Computed values

A-La2O3, Si_{La}–Si_{La} pair, charge 0, C1 but nearly Cs symmetry, local vibrational mode: the 3rd highest of 6 by r2SCAN meta-GGA (remark: its lab check passed, but had no case like this) → harmonic wavenumber 823 cm-1, harmonic wavenumber (³⁰Si in place of ²⁸Si at both of the defect's Si) 810 cm-1
α-cristobalite SiO2(101) with 4.9 single silanols per nm², band of the rock of CH2 bonded to C and Zn (mixed with the rock of CH3 bonded to C; one mode per cell) at the reacting site after the step Hf-O-H* + ZnEt2 → Hf-O-ZnEt* + C2H6 (earlier: HfCl4 binds at O-H and loses Cl as HCl, then H2O replaces the grafted group's Cl with OH, releasing HCl (three times)), 1.6 nm² cell by rev-vdW-DF2 (remark: such values missed their lab check in r2SCAN+rVV10; the product may have lower forms) → harmonic wavenumber 635 cm-1
(0001) face of beta-Si3N4 carrying 6.0 NH2 sites and 6.0 NH sites per nm², band of the antisymmetric N-C stretch of CH3 bonded to N (one mode per cell) at the reacting site after the step N-Hf(NH2)(NMe2)2* + NH3 → N-Hf(NH2)2(NMe2)* + HNMe2 (earlier: Hf(NMe2)4 binds at N-H and loses NMe2 as HNMe2, then NH3 replaces the grafted group's NMe2 with NH2, releasing HNMe2), cell area 1.5 nm² by DFT (PBEsol) (remark: such values missed their lab check in r2SCAN+rVV10; another conformer than in r2SCAN+rVV10; the product may have lower forms) → harmonic wavenumber 1181 cm-1
cubic Y2O3 [No. 206], Al_{Y}–O_{i} pair, charge +2, C1 symmetry, local vibrational mode: the highest of 3 by HSE06 at r2SCAN's lattice (remark: its lab check passed, but had no case like this) → harmonic wavenumber 1001 cm-1
Ge, S_{Ge}–S_{Ge} pair, at the measured lattice, charge +2, D3d symmetry, local vibrational mode: the highest of 2, shared by the defect's S and S, 2-fold degenerate by r2SCAN meta-GGA → harmonic wavenumber 306 cm-1, harmonic wavenumber (64-site cell, one k-point) 302 cm-1, harmonic wavenumber (³⁴S in place of ³²S at both of the defect's S) 301 cm-1
clean Rh(111), band of the in-plane vibration of H bonded to three Rh (the higher in wavenumber of 2 such; one mode per cell) at the reacting site before the step Br* + H* → HBr (earlier: HBr dissociates at a bond to H), cell area 1.0 nm² by r2SCAN+rVV10 (remark: such values missed their lab check in r2SCAN+rVV10) → harmonic wavenumber 801 cm-1, harmonic wavenumber with D in place of H 567 cm-1
zinc-blende GaAs [F-43m], As on Ga's site next to Be on Ga's site, charge 0, Cs symmetry, local vibrational mode: the 2nd highest of 3 by HSE06 at r2SCAN's lattice → harmonic wavenumber (64-site cell, one k-point) 488 cm-1
otherwise H-terminated Si(110), band of the symmetric C-H stretch of CH3 bonded to Si (mixed with the symmetric C-H stretch of CH3 bonded to Ga; one mode per cell) at the reacting site after the step Ga(CH3)3(g) → Ga(CH3)2* + CH3* (at two bonded surface atoms (bare Si and bare Si)), cell area 1.3 nm² by DFT (PBEsol) (remark: the product may have lower forms) → harmonic wavenumber 2932 cm-1
hydroxylated (-111)-oriented monoclinic HfO2 surface with 2.3 × 10¹⁴ terminal and 2.3 × 10¹⁴ bridging OH per cm², band of the scissor of CH2 bonded to Al and C (2 modes per cell) at the reacting site after the step O-H* + AlEt3 → O-AlEt2* + C2H6, cell area 1.3 nm² by rev-vdW-DF2 (remark: such values missed their lab check in r2SCAN+rVV10; the product may have lower forms) → harmonic wavenumber (intensity-weighted mean) 1393 cm-1
(0001)-oriented α-Al2O3 with a hydroxylated surface (15.3 bridging OH sites/nm²), band of the Al-O stretch of OH bonded to two Al and Ru (2 modes per cell) at the reacting site after the step Ru(dmbd)(CO)3 → Ru(dmbd)(CO)2* + CO (dmbd = 2,3-dimethylbutadiene), cell area 1.4 nm² by rev-vdW-DF2 (remark: such values missed their lab check in r2SCAN+rVV10; the product may have lower forms) → harmonic wavenumber (intensity-weighted mean) 577 cm-1
GaN, S_{N}–V_{N} pair, charge +1, C1 symmetry, local vibrational mode: the 2nd highest of 3, in a phonon gap by r2SCAN meta-GGA (remark: its lab check passed, but had no case like this) → harmonic wavenumber 387 cm-1, harmonic wavenumber (³⁴S in place of ³²S at the defect's S) 378 cm-1
amorphous InGaZnO4 with 6.9 OH per nm², band of the bend of OH bonded to Ga and In (mixed with the bend of OH bonded to two Zn; the lower in wavenumber of 2 such; one mode per cell) at the reacting site before the step O-H* + HfCl4 → O-HfCl3* + HCl, 1.2 nm² cell by r2SCAN+rVV10 (remark: such values missed their lab check in r2SCAN+rVV10; one small patch, and a learned potential made the glass) → harmonic wavenumber 800 cm-1, harmonic wavenumber with D in place of H 589 cm-1
rutile SnO2 [P42/mnm], N on O's site next to interstitial H, charge 0, Cs symmetry, local vibrational mode: the 2nd highest of 4, a bend or wag of H across its bond to N by r2SCAN meta-GGA → harmonic wavenumber 1222 cm-1, harmonic wavenumber (D in place of the defect's H) 901 cm-1, harmonic wavenumber (¹⁵N in place of ¹⁴N at the defect's N) 1220 cm-1
bare Ru(0001), band of the C-C stretch of CH3 bonded to C (mixed with the rock of CH3 bonded to C; the higher in wavenumber of 2 such; one mode per cell) at the reacting site after the step AlMe2(OiPr) → AlMe(OiPr)* + Me*, 1.0 nm² cell by rev-vdW-DF2 (remark: such values missed their lab check in r2SCAN+rVV10; the product may have lower forms) → harmonic wavenumber 1115 cm-1